DFT results

Rb3Tl2InO6 (C2/m) by r²SCAN => density 7.404 g/cm³, mean distance to the nearest neighbour 2.398 Å, lattice constant a 5.952 Å, lattice constant b 10.31 Å, lattice constant c 6.700 Å, β of the conventional cell 107.2 °
Sn2ClF5 (I4mm), on the lattice of Pb2ClF5 by GW (G0W0 from r2SCAN) => computed smallest direct gap 6.178 eV
elpasolite CABB by BLYP => volume 40.8 Å³ per atom
Ti2Hf3CN4 (P-6m2) by r²SCAN => density of states within about 0.2 eV of the Fermi level 0.708 states/eV per atom, elastic constant C11 431.7 GPa, elastic constant C12 151.9 GPa, elastic constant C13 88.56 GPa, elastic constant C33 664.9 GPa, elastic constant C44 -5.96 GPa
strontium hafnium oxide (Cmcm), +2% isotropic strain within the (001) plane by r²SCAN => computed band gap 4.58 eV; vs measured: unstrained SrHfO3 (cubic perovskite, Pm-3m): band gap = 6.1 eV
wurtzite BAs (P63mc), -4.5% uniaxial strain along [0001] by GGA-PBEsol => energy relative to the unstrained cell 35.15 meV/atom, uniaxial stress, positive in tension -18.89 GPa
InNiSb (F-43m) by HSE06 (remark: doubtful: it includes the strain energy of another functional's geometry) => formation energy -0.25 eV per atom
ordered Si0.125Ge0.875 (P-4m2), external pressure of 2 GPa by GGA-PBEsol (remark: without LO-TO splitting) => highest zone-center phonon 402 cm⁻¹